Compound  Space group  System  Functional  Remark  Result
MnPtCo4  Cmmm  -  hybrid DFT (HSE06)  -  calculated band gap 0.0 eV
Ba4CdO5 (barium cadmium oxide)  I4/m, No. 87  -  hybrid DFT (HSE06)  -  electron effective mass 0.40 m_e
intermetallic Ti8Rh  I4/mmm, No. 139  external pressure of 12 GPa  DFT (LDA)  -  density of states within about 0.2 eV of the Fermi level 1.625 states/eV per atom
intermetallic FeSn2  Fmmm, No. 69  -  DFT-PBEsol  -  formation energy -0.1 eV/atom
TiTa4  Fmmm  -  MACE-MPA-0 (machine-learned potential)  without LO-TO splitting  highest zone-center phonon 145 cm-1
YIrAgAl5  C2/m  -  hybrid DFT (HSE06)  -  calculated band gap 0.0 eV
intermetallic FeGa4  P4/mmm, No. 123  -  hybrid DFT (HSE06)  -  density of states within about 0.4 eV of the Fermi level 0.340 states/eV per atom; spin polarisation near the Fermi level 0.88 %; largest spin moment on one atom 2.890 μB
Zn5Hg2Se7 (zinc mercury selenide)  R3m, No. 160  -  PET-OMat-S (machine-learned potential)  -  volume 26 Å³/atom
Be3HgS4 (beryllium mercury sulfide)  P-43m, No. 215  -  DFT (r2SCAN)  -  electron effective mass 0.22 m_e
TiNb3S4Se4  P3m1  at 3 GPa  HISS  -  calculated band gap 0.0 eV
Hf2ZrPd4Ge2Si2  Immm, No. 71  -  BEEF-vdW  -  formation energy -0.7 eV/atom
famatinite Cu3SbS4  -  uniaxial strain ε = +1% along [001]  PET-OMAD-S (machine-learned potential)  -  energy relative to the unstrained cell 0.216 meV/atom; uniaxial stress, positive in tension 0.374 GPa
Ag3AsS3Te  R3m  -  hybrid DFT (HSE06)  -  density 3.643 g/cm³; mean distance to the nearest neighbour 2.400 Å; lattice constant a 9.589 Å; lattice constant c 10.69 Å; mean distance from the As site to its 3 nearest neighbours 2.177 Å
NbPt3S4Se4  P-6m2  -  v2-sregTM  -  calculated band gap 0.0 eV
NaTbO2 (sodium terbium oxide)  R-3m, No. 166  -  DFT (r2SCAN)  -  magnetic moment 1.5 μB/atom
Pd2Se  P63/mmc  on the lattice of Pd2Te  optB88-vdW  -  density of states within about 0.2 eV of the Fermi level 0.732 states/eV per atom